Simulation summary

According to RPBE//rev-vdW-DF2, the reaction CH4* → CH3* + H* on Mo(321) precovered with 5.4 C per nm² (1.11 nm² cell) (remark: not checked against measurements; the surface itself rearranges; the layer rearranges into a lower form than its reference; the layer has a lower arrangement that the search missed) has a surface reaction energy ΔE, each adsorbate in its own cell of -1.10 eV. According to r2SCAN+rVV10, the reaction HfCl* + F* + HCl(g) → HfCl2* + HF(g) at a top Hf atom (originally bonded to 5 F and 1 O) on amorphous-phase HfO2, θ(F) = 6.7 nm⁻² (1.19 nm² supercell) (remark: not checked against measurements; a state may be metastable; one patch of a glass that a learned potential made; the surface is metastable, as it has a lower form) has a reaction energy of the ligand's uptake of 0.26 eV. According to HSE06 ΔSCF on r2SCAN+rVV10 geometries, a surface O atom (bonded to 2 Si, and to Al of the adsorbate; 1.9 Å below the adsorbate-free surface's top heavy atom) beside reacted AlMe3 (split into C2H6Al (on O) and CH3 (on Si)) on dehydrated amorphous SiO2 surface exposing strained silicon atoms and bearing 1.4 free OH groups per square nanometer (adsorbed at a surface density of 0.69 × 10¹⁴ per cm²) (remark: its lab check passed, but had no case like this; one small patch, and a learned potential made the glass; the surface is metastable, as it has a lower form; other products may be lower) has a binding energy Eb of the oxygen 1s level with respect to the vacuum level of the surface without adsorbates (calibrated to one measured line) of 538.94 eV and a ΔEB(O 1s) relative to the substrate line of 0.78 eV. At the HSE06 on r2SCAN+rVV10 geometries level, wurtzite AlN doped with 8.33% Sc on the cation sites ((0001) film, in-plane biaxial strain 0%, a single quasi-random Al44Sc4N48 configuration, best (lowest) unconstrained path found for reversing P in 48 f.u.) (remark: not checked against measurements) shows a polarization reversal barrier of 80.4 meV per formula unit. According to harmonic transition-state theory on rev-vdW-DF2, the reaction CH3CH2CH2CH2* → CH3CH2CH2CH* + H* on Si-terminated hexagonal MoSi2(10-11) (remark: this method missed its lab check on barriers) has a log10 k_fwd (s⁻¹) at 200 °C of 5.7, a log10 k_fwd (s⁻¹) at 300 °C of 6.9, a log10 k_fwd (s⁻¹) at 400 °C of 7.8 and a log10 kb (s⁻¹ per site, unit coverages) at 300 °C of 5.7. At the HSE06 ΔSCF on r2SCAN geometries level, the O atom (of those within 4 Å) whose 1s level changes most at an O vacancy holding one H (charge -1; with two electrons trapped on metals) in amorphous gallium-zinc oxide (2:1 Ga:Zn) (remark: not checked against measurements; a learned potential made the glass; some sites include a lasting rearrangement of the glass; most sites are probably less stable than at charge +1) shows an O 1s binding energy shift scatter (1σ, 6 sites) of 0.59 eV. At the PBEsol on HSE06 geometries level, a N-site vacancy in beta-N4Si3 (charge -2, spin 1/2, on the N site with 3 Si at a mean 1.74 Å, about Cs symmetry, nucleus: Si with 3 N at 1.83 to 1.91 Å and 2 Si at 2.47 Å, with the most spin) (remark: the isotropic part lacks core polarization) shows an isotropic part of the ²⁹Si hyperfine tensor of -481 MHz and a ²⁹Si anisotropic hyperfine parameter b (with A∥ = a + 2b) of -15.6 MHz. According to r2SCAN+rVV10, the reaction Ru(EtCp)2 → Ru(EtCp)* + EtCp* (Ru(EtCp)2 = bis(ethylcyclopentadienyl)ruthenium) on a-InGaZnO4 (6.9 OH/nm²) (surface cell area 1.16 nm²) (remark: crowded by its periodic images; one patch of a glass that a learned potential made; the saddle covers only part of the step; the slab has a lower form) has a partial charge of the reacting Zn atom at the transition state from Bader analysis of 1.28 e, a partial charge of the reacting O atom at the transition state from Bader analysis of -1.24 e and a partial charge of the reacting Ru atom at the transition state from Bader analysis of 0.78 e.